crystal, case, method, remark, E − E(AbBcA BcCaB) [meV per unit cell], change in electrostatic potential from the bottom vacuum to the top vacuum [mV], interlayer electron transfer (bottom to top) [×10¹² cm⁻²]
a bilayer of α-In2Se3-type Ga2Te3 (fourfold side down) in AbBcA CaAbC stacking, "sites lettered from the bottom, anions in capitals", r²SCAN+rVV10, "not checked against measurements; rough, as the gap is nearly or fully closed; a layer's own planes slip at some shifts, so it may keep its form only by symmetry", 6.87, -1216.9, -13.13